Calculated properties

## reaction Al(Cp)* → Al* + (Cp)* on Al-terminated θ-CuAl2(001) precovered with 10.9 Al per nm², cell cross-section 1.46 nm^2
r²SCAN+rVV10//rev-vdW-DF2 results
remark: this method puts whole depositions too far uphill; the surface itself rearranges; an adsorbed state may be short-lived
reaction energy with each species adsorbed separately: 0.00 eV

## CHCCHC(C)CHC(ads) → CCHC(C)CHC(ads) + CH(ads) on Ru(10-11)
rev-vdW-DF2 results
remark: not checked against measurements
reaction energy with each species adsorbed separately: -1.00 eV

## dissociation of adsorbed CH2CHCHCH2 into adsorbed CH2CHCHCH and H on Mo(110)
RPBE//rev-vdW-DF2 results
remark: not checked against measurements
reaction energy with each species adsorbed separately: -0.38 eV

## methylated amorphous SiO2 (a model of SiOCH), with 2.8 Si-CH3 and 1.4 OH per nm², reaction O-H* + SiMe3(NEt2) → O-SiMe3* + HNEt2 (SiMe3(NEt2) = (diethylamino)trimethylsilane), 1.45 nm² cell
ωB97M-V//r²SCAN+rVV10 results
remark: not checked against measurements; one patch of a glass that a learned potential made; the slab may have a lower form
ΔE, separated reactants → adsorbed products: -1.56 eV
net reaction energy with reactants and products at infinite separation: -1.04 eV
desorption energy E_des of the gas-phase product: 0.52 eV

## pristine W(110), reaction Ru(tmm)(CO)3 → C7H5O3Ru* + H* (by C-H scission; Ru(tmm)(CO)3 = tricarbonyl(trimethylenemethane)ruthenium) at a full inhibitor layer of ethanol (bound by EtOH → C2H5O* + ½ H2; 6.7 per nm²), simulation cell cross-section 1.48 nm²
rev-vdW-DF2//r²SCAN+rVV10 results
remark: not checked against measurements; the inhibitors move aside, over an unknown barrier
ΔE, separated reactants → adsorbed products: 1.83 eV

## dissociation of adsorbed CCHCHC(CH)CHC into adsorbed CCHCHC(C)CHC and H on Rh(111)
optB88-vdW//rev-vdW-DF2 results
remark: not checked against measurements
reaction energy with each species adsorbed separately: -0.15 eV

## OH/H-terminated Si(100)-(2×1) (one of each per dimer, all OH on the same side of the dimer row), reaction OH* + BuSH → SBu* + H2O (BuSH = butanethiol), simulation cell cross-section 1.18 nm²
HSE06-D3(BJ)//r²SCAN+rVV10 results
remark: not checked against measurements
ΔE, separated reactants → adsorbed products: -0.76 eV
net reaction energy with reactants and products at infinite separation: -0.28 eV
net reaction energy with reactants and products at infinite separation and the surface annealed: -0.40 eV
desorption energy E_des of the gas-phase product: 0.48 eV

## the reaction Al(CH3)* → Al* + CH3* on Al-terminated Al3Ti(110)
r²SCAN+rVV10//rev-vdW-DF2 results
remark: this method puts whole depositions too far uphill
reaction energy with each species adsorbed separately: 0.65 eV

## reaction Cu(cyclo[CH2CH2CHCHCH2CHCHCH])(hfac)* → Cu(hfac)* + cyclo[CH2CH2CHCHCH2CHCHCH]* on Cu(111), hfac: hexafluoroacetylacetonate
RPBE//rev-vdW-DF2 results
remark: this method puts whole depositions too far uphill
reaction energy with each species adsorbed separately: -0.65 eV

## C2H5(ads) → CH3(ads) + CH2(ads) on Ir(111)
rev-vdW-DF2 results
remark: not checked against measurements
reaction energy with each species adsorbed separately: 0.11 eV

## TiN (100), bare, reaction Hf(OiPr)4 → C12H27HfO4* + H* (by C-H scission, with the H going to the surface's N; Hf(OiPr)4 = tetraisopropoxohafnium), simulation cell cross-section 1.78 nm²
optB88-vdW//r²SCAN+rVV10 results
remark: not checked against measurements
ΔE, separated reactants → adsorbed products: -2.67 eV

## Rh(C2H4)Cl2(ads) → RhCl2(ads) + C2H4(ads) on mixed-terminated (Al/Rh) RhAl(110)
RPBE//rev-vdW-DF2 results
remark: this method puts whole depositions too far uphill
reaction energy with each species adsorbed separately: -0.37 eV